Relaxed structures from a DFT study of Sn on Ga's site at the As core of the 90° Shockley partial in GaAs (F-43m)

They can include metastable forms and reference structures, such as a clean host or a free molecule. Learned potentials proposed many of the starting structures, and made any amorphous part.

The defect in the dipole's cell (As288Ga287Sn, charge -2, net moment 1 μB), relaxed in r2SCAN:
576
Lattice="19.6274 -19.6999 0.0151 21.968 19.6999 -0.0305 0 0 16.0337" pbc="T T T"
As 20.426 -16.831 0.015
Ga 22.714 -15.998 0.014
As 15.654 -13.566 0.012
As 22.617 -13.54 0.01
Ga 17.975 -12.732 0.013
As 10.972 -10.28 0.018
As 17.956 -10.268 0.01
As 24.874 -10.233 0.002
Ga 20.277 -9.445 0.008
As 20.315 -6.986 0.009
As 27.199 -6.986 -0.001
Ga 15.697 -6.152 0.002
Ga 22.632 -6.158 0.006
Ga 29.504 -6.196 0.01
Ga 8.599 -6.119 0.017
As 29.569 -3.754 0.017
As 36.249 -3.803 0.021
As 8.509 -3.661 0.019
As 15.826 -3.694 -0.002
As 22.746 -3.701 0.008
Ga 3.82 -2.866 0.015
Ga 18.186 -2.878 0.004
Ga 25.062 -2.866 0.004
As 18.519 -0.432 0.004
As 25.316 -0.412 0.006
Ga 35.88 0.287 0.007
Ga 1.131 0.411 0.026
Ga 20.838 0.416 -0.008
Ga 27.628 0.432 -0.008
As 35.402 2.75 0.004
As 21.126 2.864 0
As 28.088 2.862 0.005
As 14.352 3.001 -0.008
Ga 16.635 3.748 0.001
Ga 23.456 3.703 0.004
Ga 37.704 3.667 -0.014
As 30.563 6.119 0.028
As 16.707 6.181 0.002
As 23.574 6.159 0
Ga 32.921 6.918 -0.001
Ga 19.002 6.987 -0.003
Ga 25.903 6.981 0.006
As 19.025 9.431 -0.003
As 25.943 9.441 -0.002
Ga 14.432 10.214 0.015
Ga 21.322 10.261 -0.008
Ga 28.27 10.263 0.006
As 14.41 12.645 0.044
As 21.288 12.712 -0.012
As 28.248 12.727 -0.008
Ga 16.694 13.47 0.002
Ga 23.588 13.541 -0.014
As 23.488 15.995 -0.021
Ga 18.862 16.791 -0.012
Ga 31.869 -2.972 0.112
As 3.47 -0.414 0.082
Ga 7.914 0.401 0.059
Ga 30.492 3.638 0.078
Ga 13.882 0.619 0.273
As 32.364 -0.594 0.374
Ga 11.639 0.613 1.308
Ga 12.178 -6.059 1.944
As 12.241 -3.574 1.854
As 10.962 2.935 1.898
Ga 8.701 7.024 1.946
As 16.966 -16.836 2.011
Ga 19.266 -15.998 2.017
As 19.159 -13.542 2.013
As 26.044 -13.499 1.99
Ga 14.454 -12.768 2.018
Ga 21.464 -12.72 2.012
As 14.458 -10.279 2.01
As 21.433 -10.264 2.009
As 28.309 -10.245 1.987
Ga 30.621 -9.486 1.997
Ga 9.815 -9.401 2.026
Ga 16.791 -9.446 2.017
Ga 23.736 -9.432 2.009
As 30.619 -7.061 1.999
As 16.834 -6.976 2.022
As 23.766 -6.981 2.008
As 9.83 -6.906 2.015
Ga 19.171 -6.161 2.017
Ga 26.073 -6.168 2.001
As 5.035 -3.667 2.027
As 19.295 -3.701 2.025
As 26.162 -3.716 2.001
Ga 21.63 -2.866 2.015
Ga 28.466 -2.914 2.002
Ga 35.154 -2.921 2.024
Ga 14.682 -2.815 1.983
As 28.721 -0.46 1.956
As 34.733 -0.535 1.967
As 21.899 -0.413 2.026
Ga 17.491 0.404 2.037
Ga 24.225 0.434 2.011
Ga 39.315 0.411 1.98
As 4.236 2.874 2.003
As 17.707 2.861 2.005
As 24.596 2.877 2.013
Ga 34.142 3.521 2.004
Ga 20.009 3.692 2.009
Ga 26.966 3.69 2.029
Ga 6.488 3.759 1.963
Ga 13.204 3.824 1.97
As 34.09 6.04 1.996
As 20.123 6.147 2.002
As 13.265 6.243 1.999
As 27.066 6.156 2.014
Ga 15.571 6.985 2.005
Ga 22.43 6.984 2.004
Ga 29.419 6.953 2.042
As 15.583 9.417 2.013
As 22.473 9.441 1.999
As 29.454 9.439 2.013
Ga 17.876 10.233 2.004
Ga 24.785 10.274 2.001
As 17.847 12.673 2.004
As 24.766 12.733 1.995
Ga 20.126 13.519 1.994
Ga 27.083 13.572 1.999
As 20.031 15.967 1.986
Ga 22.303 16.811 1.983
As 22.002 19.268 1.99
Ga 32.903 -6.245 2.075
As 32.894 -3.819 2.145
Ga 7.353 -2.791 2.066
As 15.201 -0.404 2.064
Ga 4.663 0.427 2.07
As 31.685 2.73 2.067
As 7.045 -0.335 2.205
Ga 31.057 0.3 2.233
As 11.75 -0.362 3.635
Ga 11.192 -2.753 3.915
Ga 27.654 0.39 3.946
Ga 35.903 0.382 3.879
Ga 9.852 3.81 3.927
As 9.843 6.242 3.943
As 20.432 -16.826 4.023
Ga 22.722 -15.996 4.025
As 15.677 -13.548 4.017
As 22.614 -13.544 4.017
Ga 17.994 -12.723 4.018
Ga 24.904 -12.717 4.009
As 10.978 -10.274 4.024
As 17.969 -10.263 4.016
As 24.865 -10.271 4.01
Ga 27.161 -9.467 3.997
Ga 13.3 -9.4 4.006
Ga 20.287 -9.443 4.015
As 20.327 -6.985 4.015
As 27.164 -7.035 4.005
As 13.321 -6.908 3.985
Ga 29.474 -6.312 4
Ga 22.641 -6.153 4.012
Ga 15.677 -6.117 4.025
Ga 8.677 -6.005 4.027
As 29.475 -3.901 3.986
As 36.271 -3.776 4.016
As 22.76 -3.699 4.012
As 15.772 -3.65 4.036
As 8.705 -3.496 4.033
Ga 3.798 -2.874 4.021
Ga 18.153 -2.857 4.028
Ga 25.077 -2.871 4.006
As 3.466 -0.419 4.024
As 25.337 -0.419 4.003
As 38.242 -0.435 3.983
Ga 1.148 0.42 4.007
As 28.137 2.825 4.024
As 35.437 2.825 3.998
As 14.274 2.87 3.958
As 21.132 2.868 4.016
As 7.569 3.003 3.994
Ga 16.571 3.677 4.002
Ga 23.461 3.709 4.015
Ga 37.747 3.691 3.983
As 16.677 6.13 4.005
As 30.591 6.076 4.049
As 23.583 6.17 4.008
Ga 32.935 6.927 4.001
Ga 12.134 7.028 4.001
Ga 18.977 6.954 4.005
Ga 25.913 7 4.01
As 19.015 9.403 4.002
As 12.13 9.454 4.005
As 25.965 9.468 4.004
Ga 14.441 10.21 4.018
Ga 21.31 10.247 4.002
Ga 28.297 10.309 4.007
As 14.43 12.636 4.036
As 21.283 12.7 3.997
As 28.308 12.792 3.998
Ga 16.704 13.485 4.009
Ga 23.58 13.533 3.996
As 23.475 15.986 3.99
Ga 18.888 16.808 3.991
Ga 31.706 -3.036 4.15
As 18.489 -0.412 4.094
Ga 14.046 0.395 4.051
Ga 20.826 0.419 4.058
Ga 30.578 3.573 4.079
Ga 8.075 0.615 4.291
As 31.202 -0.634 4.618
Ga 10.311 0.606 5.332
As 28.922 -0.6 5.781
As 34.889 -0.472 5.89
As 10.935 2.931 5.909
As 16.965 -16.83 6.029
Ga 19.269 -15.999 6.031
As 19.16 -13.541 6.027
As 26.04 -13.497 6.028
Ga 14.503 -12.714 6.02
Ga 21.466 -12.721 6.025
As 21.433 -10.265 6.022
As 14.483 -10.242 6.008
As 28.31 -10.249 6.002
Ga 30.613 -9.465 6.026
Ga 9.817 -9.401 6.027
Ga 16.813 -9.43 6.019
Ga 23.735 -9.436 6.013
As 16.854 -6.969 6.014
As 23.764 -6.986 6.017
As 30.613 -7.037 6.029
As 9.829 -6.907 6.029
Ga 19.188 -6.156 6.019
Ga 26.072 -6.186 6.012
Ga 12.175 -6.059 6.009
As 5.01 -3.694 6.017
As 19.317 -3.701 6.017
As 26.151 -3.739 6.013
As 12.227 -3.57 6.008
Ga 28.459 -2.998 5.978
Ga 21.655 -2.866 6.02
Ga 35.113 -2.937 5.991
Ga 7.315 -2.81 6.017
As 21.977 -0.418 6.033
Ga 24.302 0.434 6.024
Ga 39.342 0.421 5.983
As 4.228 2.88 6.02
As 17.679 2.86 6.016
As 24.61 2.882 6.014
Ga 13.224 3.721 5.972
Ga 19.995 3.685 6.012
Ga 26.973 3.696 5.999
Ga 34.249 3.668 6.019
Ga 6.492 3.761 6.023
As 20.114 6.142 6.011
As 34.152 6.138 6.006
As 13.25 6.17 5.992
As 27.07 6.161 6.01
Ga 8.705 7.013 5.965
Ga 15.553 6.956 6.007
Ga 22.423 6.979 6.008
Ga 29.42 6.967 6.022
As 15.579 9.393 6.014
As 22.468 9.435 6.006
As 29.454 9.449 6.01
Ga 17.874 10.216 6.004
Ga 24.78 10.265 6.004
As 17.855 12.657 5.998
As 24.757 12.721 6
Ga 20.132 13.521 6.002
Ga 27.07 13.554 5.995
As 20.041 15.974 5.995
Ga 22.315 16.821 5.999
As 22.047 19.284 6.001
Ga 32.918 -6.28 6.053
As 32.892 -3.854 6.093
Ga 14.635 -2.786 6.063
As 6.761 -0.399 6.098
Ga 4.482 0.418 6.063
Ga 17.301 0.416 6.087
As 31.917 2.801 6.093
As 14.912 -0.334 6.206
Ga 32.628 0.407 6.298
As 10.202 -0.387 7.639
Ga 10.818 -2.776 7.916
Ga 27.924 0.416 7.931
Ga 35.951 0.361 7.896
Ga 9.866 3.779 7.93
As 20.43 -16.826 8.042
Ga 22.718 -15.994 8.037
As 15.674 -13.543 8.032
As 22.621 -13.535 8.031
Ga 17.993 -12.718 8.033
Ga 24.902 -12.671 8.021
As 10.98 -10.26 8.036
As 17.968 -10.255 8.029
As 24.88 -10.228 8.02
Ga 13.313 -9.424 8.017
Ga 20.288 -9.436 8.027
Ga 27.184 -9.422 8.006
As 20.329 -6.976 8.028
As 27.212 -6.976 8.018
As 13.355 -6.949 7.993
Ga 29.52 -6.182 8.032
Ga 8.599 -6.118 8.034
Ga 15.703 -6.145 8.022
Ga 22.649 -6.148 8.025
As 36.259 -3.805 7.978
As 8.509 -3.66 8.037
As 15.83 -3.688 8.017
As 22.778 -3.689 8.025
As 29.582 -3.729 8.024
Ga 3.825 -2.864 8.039
Ga 18.19 -2.872 8.024
Ga 25.105 -2.856 8.018
As 18.524 -0.427 8.024
As 25.513 -0.414 7.962
As 38.261 -0.444 7.984
Ga 20.846 0.417 8.013
As 35.439 2.805 8.019
As 7.624 2.884 8.004
As 21.127 2.868 8.016
As 28.182 2.863 7.976
As 14.349 3.002 8.01
Ga 30.596 3.619 8.044
Ga 23.457 3.707 8.009
Ga 37.747 3.693 8.014
Ga 16.63 3.751 8.018
As 30.596 6.109 8.016
As 9.835 6.214 7.965
As 16.704 6.184 8.017
As 23.573 6.163 8.012
Ga 32.939 6.945 8.011
Ga 12.132 6.995 7.994
Ga 18.998 6.988 8.014
Ga 25.902 6.983 8.009
As 12.129 9.426 8.006
As 19.026 9.43 8.013
As 25.944 9.443 8.01
Ga 14.439 10.19 8.017
Ga 21.321 10.262 8.01
Ga 28.269 10.271 8.011
As 14.427 12.616 8.034
As 21.292 12.712 8.008
As 28.248 12.733 8.005
Ga 16.705 13.458 7.992
Ga 23.591 13.543 8.007
As 23.494 15.996 8.004
Ga 18.874 16.792 7.993
As 3.482 -0.412 8.112
Ga 1.149 0.418 8.068
Ga 7.913 0.402 8.079
Ga 31.909 -3.023 8.155
Ga 13.876 0.62 8.293
As 32.477 -0.632 8.548
Ga 11.636 0.613 9.328
As 34.743 -0.633 9.76
As 12.241 -3.572 9.872
As 10.961 2.935 9.916
As 16.967 -16.834 10.045
Ga 19.269 -15.995 10.046
As 19.16 -13.54 10.037
As 26.043 -13.497 10.01
Ga 14.459 -12.763 10.037
Ga 21.466 -12.715 10.033
As 14.462 -10.275 10.029
As 21.44 -10.259 10.029
As 28.304 -10.243 10.009
Ga 30.609 -9.479 10.024
Ga 9.818 -9.397 10.043
Ga 16.795 -9.442 10.035
Ga 23.743 -9.423 10.028
As 30.607 -7.051 10.034
As 16.84 -6.972 10.04
As 23.782 -6.971 10.027
As 9.831 -6.902 10.034
Ga 19.178 -6.157 10.033
Ga 26.091 -6.151 10.023
Ga 12.179 -6.056 9.963
As 5.036 -3.669 10.049
As 19.309 -3.696 10.039
As 26.2 -3.696 10.023
Ga 35.131 -3.051 9.991
Ga 21.65 -2.86 10.025
Ga 28.516 -2.897 10.039
Ga 14.682 -2.814 10
As 21.966 -0.411 10.012
As 28.844 -0.446 10.01
Ga 24.326 0.425 9.968
Ga 39.285 0.411 10.015
As 4.238 2.875 10.025
As 17.706 2.866 10.021
As 24.616 2.876 10
Ga 34.133 3.538 10.021
Ga 20.008 3.697 10.022
Ga 26.982 3.683 9.992
Ga 6.489 3.761 9.983
Ga 13.203 3.824 9.988
As 34.095 6.052 10.01
As 13.264 6.242 10.017
As 20.122 6.151 10.019
As 27.074 6.152 10.003
Ga 8.699 7.025 9.966
Ga 15.571 6.983 10.023
Ga 22.43 6.985 10.018
Ga 29.421 6.97 10.015
As 15.583 9.414 10.029
As 22.472 9.442 10.017
As 29.454 9.45 10.011
Ga 17.874 10.233 10.016
Ga 24.786 10.272 10.015
As 17.843 12.673 10.01
As 24.767 12.732 10.014
Ga 20.124 13.519 10.01
Ga 27.083 13.57 10.017
As 20.024 15.968 10.001
Ga 22.297 16.813 10.002
As 21.98 19.27 10.014
Ga 32.92 -6.344 10.074
As 32.903 -3.944 10.143
Ga 7.354 -2.791 10.086
As 15.2 -0.402 10.079
Ga 4.667 0.427 10.098
Ga 17.488 0.408 10.051
As 31.68 2.788 10.093
As 7.048 -0.336 10.228
Ga 31.145 0.369 10.308
As 11.751 -0.363 11.654
Ga 11.192 -2.753 11.933
Ga 9.852 3.809 11.945
As 20.436 -16.827 12.045
Ga 22.725 -15.991 12.045
As 15.65 -13.58 12.038
As 22.618 -13.537 12.036
Ga 17.973 -12.74 12.039
Ga 24.91 -12.704 12.028
As 10.977 -10.278 12.043
As 17.96 -10.276 12.034
As 24.878 -10.253 12.029
Ga 13.298 -9.404 12.025
Ga 20.281 -9.448 12.033
Ga 27.176 -9.433 12.018
As 20.328 -6.989 12.031
As 27.196 -6.99 12.028
As 13.322 -6.91 12.003
Ga 22.644 -6.151 12.028
Ga 29.502 -6.21 12.039
Ga 15.677 -6.119 12.041
Ga 8.677 -6.007 12.045
As 29.559 -3.77 12.047
As 36.254 -3.794 12.026
As 22.772 -3.695 12.026
Ga 3.792 -2.876 12.04
Ga 18.156 -2.856 12.037
Ga 25.094 -2.862 12.023
As 38.108 -0.453 11.958
As 3.453 -0.421 12.042
As 25.365 -0.409 12.003
Ga 35.683 0.295 12
Ga 1.131 0.415 12.029
Ga 20.849 0.416 12.041
Ga 27.681 0.444 11.961
As 35.372 2.764 12.012
As 14.277 2.87 11.975
As 21.14 2.867 12.021
As 28.101 2.875 12.025
As 7.571 3.002 12.011
Ga 16.572 3.681 12.019
Ga 23.472 3.702 12.012
Ga 37.703 3.651 12.011
As 16.677 6.135 12.026
As 30.564 6.147 12.04
As 9.842 6.24 11.96
As 23.588 6.163 12.016
Ga 32.929 6.921 12.02
Ga 12.133 7.026 12.018
Ga 18.977 6.96 12.023
Ga 25.919 6.99 12.012
As 19.01 9.41 12.022
As 12.129 9.451 12.022
As 25.967 9.459 12.014
Ga 14.444 10.195 12.043
Ga 21.308 10.248 12.02
Ga 28.298 10.303 12.018
As 21.276 12.701 12.016
As 28.309 12.787 12.014
Ga 16.697 13.472 12.018
Ga 23.575 13.531 12.014
As 23.467 15.984 12.009
Ga 18.863 16.803 11.998
As 15.774 -3.651 12.05
As 8.706 -3.498 12.051
Ga 31.846 -2.976 12.131
As 18.504 -0.412 12.094
Ga 14.047 0.395 12.066
Ga 30.492 3.681 12.052
As 14.429 12.613 12.068
As 32.37 -0.604 12.154
Ga 8.079 0.615 12.311
Ga 10.313 0.606 13.35
As 10.937 2.93 13.926
As 16.942 -16.849 14.043
Ga 19.251 -16.01 14.044
As 19.15 -13.551 14.044
As 26.041 -13.497 14.045
Ga 14.451 -12.77 14.039
Ga 21.458 -12.725 14.041
As 14.458 -10.283 14.024
As 21.43 -10.267 14.038
As 28.309 -10.248 14.018
Ga 16.792 -9.455 14.035
Ga 30.609 -9.462 14.037
Ga 9.816 -9.406 14.046
Ga 23.733 -9.431 14.029
As 16.842 -6.987 14.029
As 23.765 -6.98 14.034
As 30.61 -7.036 14.045
As 9.829 -6.911 14.046
Ga 19.177 -6.167 14.032
Ga 26.072 -6.164 14.032
Ga 12.174 -6.061 14.026
As 5.009 -3.7 14.033
As 19.308 -3.709 14.028
As 26.163 -3.714 14.038
As 12.229 -3.572 14.024
Ga 35.151 -2.96 14.044
Ga 21.645 -2.872 14.028
Ga 28.473 -2.931 14.045
Ga 7.313 -2.812 14.033
As 28.628 -0.471 14.01
As 21.956 -0.423 14.032
Ga 24.27 0.436 14.015
Ga 39.249 0.391 13.978
As 4.232 2.879 14.036
As 17.686 2.859 14.029
As 24.593 2.882 14.028
Ga 34.147 3.524 14.044
Ga 13.227 3.72 13.989
Ga 20.004 3.682 14.023
Ga 26.945 3.709 14.031
Ga 6.493 3.762 14.039
As 34.089 6.041 14.026
As 20.118 6.141 14.025
As 13.253 6.168 14.007
As 27.06 6.169 14.029
Ga 8.704 7.014 13.98
Ga 15.553 6.96 14.031
Ga 22.43 6.972 14.022
Ga 29.406 6.978 14.05
As 15.576 9.398 14.047
As 22.469 9.43 14.021
As 29.449 9.455 14.032
Ga 17.869 10.226 14.026
Ga 24.783 10.257 14.019
As 17.839 12.668 14.026
As 24.756 12.714 14.015
Ga 20.118 13.524 14.019
Ga 27.07 13.547 14.012
As 20.018 15.976 14.01
Ga 22.294 16.821 14.012
As 21.989 19.28 14.002
Ga 32.911 -6.276 14.081
As 32.909 -3.868 14.123
Ga 14.638 -2.786 14.077
As 34.762 -0.574 14.056
As 6.76 -0.401 14.112
Ga 4.481 0.415 14.075
Ga 17.312 0.414 14.093
As 31.663 2.86 14.08
As 14.92 -0.335 14.218
Sn 31.152 0.245 14.243
As 10.203 -0.388 15.655
Ga 10.818 -2.777 15.931
Ga 9.868 3.779 15.945
Ga 24.899 -12.676 16.036
Ga 13.303 -9.438 16.031
Ga 27.178 -9.428 16.022
As 13.35 -6.959 16.008
As 38.23 -0.454 16.015
As 7.626 2.883 16.019
As 9.837 6.214 15.979
Ga 12.134 6.993 16.007
As 12.132 9.423 16.013
